{"formula": "monoclinic HfO2", "sg": "P21/c", "case": "S on O's site next to interstitial N", "xc": "PBE0", "remark": "S_O–N_i(+5) can rearrange into a lower defect; S_O–N_i(+5) may not be converged; S_O–N_i(+3) can rearrange into a lower defect; S_O–N_i can rearrange into a lower defect; a level of S_O–N_i may be missing", "(5+/3+) transition level above the valence band [eV]": 1.52}
{"formula": "Sr₂Sb₂O₂Se₃", "sg": "C2/m", "case": "substitutional nitrogen on the selenium site (N_Se), atomic position 4i: 0.37, 0, 0.3", "xc": "r²SCAN with HSE06 band edges", "remark": "By its imaginary polar vibration the perfect crystal would distort at 0 K, and these numbers are for the undistorted form", "(0/1−) acceptor level above the valence band [eV]": 0.00, "(0/1−) acceptor level below the conduction band [eV]": 1.16}
{"formula": "CsSnSe₃", "sg": "P1̄", "case": "substitutional iodine on the selenium site (I_Se), atomic position 2i: 0.34, 0.21, 0.95", "xc": "DD-RSH-CAM", "(1+/0) donor level above the valence band [eV]": 1.89, "(1+/0) donor level below the conduction band [eV]": 0.55, "(0/1−) acceptor level above the valence band [eV]": 1.93, "(0/1−) acceptor level below the conduction band [eV]": 0.51}
{"formula": "Mg₅SeS₄", "sg": "I4/mmm", "case": "substitutional nitrogen on the sulfur site (N_S), on the 4e position, fractional coordinates 0, 0, 0.3", "xc": "r²SCAN with HSE06 band edges", "(0/1−) acceptor level above the valence band [eV]": 0.69, "(0/1−) acceptor level below the conduction band [eV]": 2.82}
{"formula": "Rb₃GePSe₇", "sg": "P1̄", "case": "interstitial hydrogen (Hᵢ)", "xc": "r²SCAN+rVV10 with HSE06 band edges", "remark": "further charges may be stable", "(1+/1−) transition level above the valence band [eV]": 1.22, "(1+/1−) transition level below the conduction band [eV]": 1.28}
{"formula": "Ca₅Ge₃O₁₁", "sg": "P1̄", "case": "calcium antisite on the germanium site (Ca_Ge), atomic position 2i: 0.45, 0.43, 0.27", "xc": "DD-RSH-CAM", "(1−/2−) double acceptor level above the valence band [eV]": 3.95, "(1−/2−) double acceptor level below the conduction band [eV]": 3.20}
{"formula": "BaSr₂MgSi₂O₈", "sg": "P3̄m1", "case": "substitutional lithium on the strontium site (Li_Sr)", "xc": "HSE", "remark": "further charges may be stable", "(0/1−) acceptor level above the valence band [eV]": 0.65, "(0/1−) acceptor level below the conduction band [eV]": 6.01}
{"formula": "β-hafnium molybdate", "case": "substitutional niobium on the hafnium site (Nb_Hf)", "xc": "HSE", "(1+/0) donor level above the valence band [eV]": 3.45, "(1+/0) donor level below the conduction band [eV]": 0.93}